DFT results

Calculations on the neutral magnesium vacancy (site 1 of 3) in Mg5NiO6 (C2/m) (36-atom cell) with r2SCAN yield an average outward relaxation of the first-neighbor shell around the defect of 0.151 Å and a maximum host-atom displacement Δr_max of 0.238 Å.
Calculations on copper incorporated on the iron sublattice in FePd6W (P4/mmm) (1 in 4) with HSE06 (remark: doubtful: it includes the strain energy of another functional's geometry) yield a ΔE_sub of -1.2 eV.
With MACE-MPA-0+D3(BJ) (machine-learned potential), we obtain for Ga substituting for Mg in MgO (Fm-3m) (1 in 16) a ΔE_sub of 4.3 eV.
With r2SCAN+rVV10, we obtain for BaIrNiSi2(100) (I-4m2) (6.0 Å film) a density of electronic states g(E) within roughly 0.2 eV on either side of the Fermi level of 0.554 states/eV per atom.
With HISS, we obtain for Ni4Pd(100) (I4/mmm) (8.9 Å film) (remark: doubtful: the cells may be in different spin or electronic states, so their differences needn't come from the stated change) a magnetic moment per atom of 0.8 Bohr magnetons per atom.
Calculations on GaIn4AsPSb3 (Pm) with r2SCAN yield a ΔH_mix relative to GaIn4As2Sb3 (R3m) and GaIn4P2Sb3 (R3m) of -0.214 meV atom⁻¹.
Calculations on BaPdSn(001) (P2_13) (3.5 Å film) with PBEsol (remark: doubtful) yield a density of electronic states g(E) within roughly 0.2 eV on either side of the Fermi level of 0.930 states/eV per atom.
With HSE06, we obtain for Cu substituting for Ga in LaRh2GaGe (I4mm) (1 in 5) a density of electronic states g(E) within roughly 0.4 eV on either side of the Fermi level of 0.388 states/eV per atom.
Calculations on Al2In2SbTe3 (Imm2) with WC yield a density of electronic states g(E) within roughly 0.4 eV on either side of the Fermi level of 0.345 states/eV per atom.
Calculations on PbSn2Te3(100) (Immm) (9.0 Å film) with PBEsol yield an electron affinity (EA) of 4.0 eV.
Calculations on S substituting for Se in K2HgGeSe4 (I-42m) (1 in 16) with PBEsol yield a ΔE_sub of -0.1 eV.
Calculations on BrC2CsN2Ni (I4/mmm) with LAK yield a magnetic moment per atom of 0.1 Bohr magnetons per atom.